Simulation summary

crystal	system	method	remark	C_Q (e²qQ/h) of ¹⁷O [MHz]	asymmetry parameter of the nuclear quadrupole interaction
underdense amorphous InGaZnO4 of density 5.53 g/cm³	O atom (bonded to 2 In and 1 Ga; 3.95 Å from the defect) at an O vacancy (charge +2; the missing O was bonded to 3 In and 1 Zn; nearest metals In at 2.2 Å, In at 2.4 Å, In at 2.8 Å, In at 3.3 Å and Zn at 3.5 Å)	r²SCAN	such values missed their lab check; a learned potential made the glass; includes a lasting rearrangement of the glass	5.19	0.10